Simulation summary

formula	system	method	remark	mean length of the stretching bonds [Å]
α-cristobalite SiO2(101) surface with 4.9 single silanol groups per nm²	band of the antisymmetric Hf-Cl stretch of Cl bonded to Hf (one mode per cell) at the reacting site before the step O-HfCl3* + H2S → O-HfCl2(SH)* + HCl (earlier: HfCl4 binds at O-H and loses Cl as HCl), 1.6 nm² supercell	DFT-PBEsol	-	2.369
β-Si3N4(0001) with 6.0 NH2 and 6.0 NH per nm²	band of the C-C stretch of CH3 bonded to C (mixed with the wag of CH2 bonded to C and Si; one mode per cell) at the reacting site after the step N-H* + Si(nPr)Cl3 → N-Si(nPr)Cl2* + HCl, 1.5 nm² cell	rev-vdW-DF2	the product may have lower forms	1.528
Si(100)-(2×1), with one H on each dimer atom	band of the C-H stretch of CH2 bonded to two C (mixed with the antisymmetric C-H stretch of CH2 bonded to C and Si; one mode per cell) at the reacting site after the step Si-H* + Si(nPr)Cl3 → Si-Si(nPr)Cl2* + HCl, 1.2 nm² cell	DFT-PBEsol	the product may have lower forms	1.107